Computed values

DD-r²SCAN run on baddeleyite-type hafnium oxide, F_O center, O site with 3 Hf ligands, mean bond length 2.08 Å, net spin moment 1 μB when the charge is 0 and 0 μB when it is -1 (remark: a lower electronic state was found; the host also self-traps holes; such values missed their lab check) finished: FWHM at 0 K of the luminescence from hole capture by a centre of charge -1 = 0.49 eV